{"formula": "F11Li3Ni5O", "sg": "P1", "xc": "HSE", "calculated least direct gap [eV]": 4.53}
{"formula": "CaCdCl2H2O2", "sg": "P3m1", "xc": "r2SCAN+rVV10", "elastic constant (C11) [GPa]": 95.2, "elastic constant (C12) [GPa]": 47.8, "elastic constant (C13) [GPa]": 35.7, "elastic constant (C33) [GPa]": 54.9, "elastic constant (C44) [GPa]": 19.1, "elastic constant (C14) [GPa]": 2.3}
{"formula": "PdPtZn2", "sg": "P4/mmm", "xc": "r²SCAN", "resistivity times mean free path along worst axis [×10⁻¹⁶ Ω m²]": 17.0}
{"formula": "BaAs3", "sg": "C2/m", "xc": "r2SCAN+rVV10", "field gradient Vzz (Ba) [×10²¹ V/m²]": -4.20, "field gradient's asymmetry (Ba)": 0.67, "quadrupole coupling size (Ba) [MHz]": 24.0, "highest NQR line (Ba) [MHz]": 12.9}
{"formula": "Rh2Sb2TaY", "sg": "Pmn2_1", "xc": "r²SCAN", "nearest neighbours (Ta–Rh) [Å]": 2.48, "nearest neighbours (Rh–Sb) [Å]": 2.62, "nearest neighbours (Y–Rh) [Å]": 2.81}
{"formula": "CaNbRbS4", "sg": "P2_1/m", "xc": "r2SCAN+rVV10", "electron density of states mass [m_e]": 1.8, "effective density of conduction states at 300 K [per cm³]": 6.3e+19, "distance to the next conduction band [eV]": 0.22, "hole mass [m_e]": 1.5, "hole density of states mass [m_e]": 3.4, "effective density of valence states at 300 K [per cm³]": 1.6e+20}
{"formula": "Br6NaTl2V", "sg": "R-3", "xc": "r2SCAN+U+rVV10", "field gradient Vzz (V) [×10²¹ V/m²]": 7.05, "field gradient's asymmetry (V)": 0.00, "quadrupole coupling size (V) [MHz]": 8.86, "highest NQR line (V) [MHz]": 1.90, "field gradient Vzz (Br) [×10²¹ V/m²]": 17.8, "field gradient's asymmetry (Br)": 0.26}
{"formula": "C4H14CuK2N6O8", "sg": "P21/c", "xc": "r2SCAN+rVV10", "shear modulus [GPa]": 8.5, "Young's modulus [GPa]": 22.5, "Poisson ratio": 0.32, "density [g/cm³]": 2.08, "hydrostatic bulk modulus [GPa]": 20.2, "universal anisotropy index": 1.1}
{"formula": "FeIrNi", "sg": "Imm2", "xc": "r²SCAN", "electrons per atom (filled shells, Fe 3d)": 6.6, "band centre from the Fermi level (filled shells, Fe 3d) [eV]": -3.36, "electrons per atom (filled shells, Ni 3d)": 8.8, "band centre from the Fermi level (filled shells, Ni 3d) [eV]": -2.01, "electrons per atom (filled shells, Ir 5d)": 8.1, "band centre from the Fermi level (filled shells, Ir 5d) [eV]": -3.51}
{"formula": "Pd3Sc2Zr", "sg": "Cmmm", "xc": "r²SCAN", "quadrupole coupling size (Zr) [MHz]": 4.17, "highest NQR line (Zr) [MHz]": 1.16}
{"formula": "Ca2Ge3Pt2", "sg": "Cmcm", "xc": "r²SCAN", "mean Bader basin volume (Ca) [Å³]": 13.2, "mean Bader basin volume (Pt) [Å³]": 23.2, "mean Bader basin volume (Ge) [Å³]": 21.2}
{"formula": "Ag2GaMgSr", "sg": "Imm2", "xc": "r²SCAN", "colour CIELAB (L*)": 88, "colour CIELAB (a*)": -1, "colour CIELAB (b*)": 7, "colour CIELAB (C*)": 7}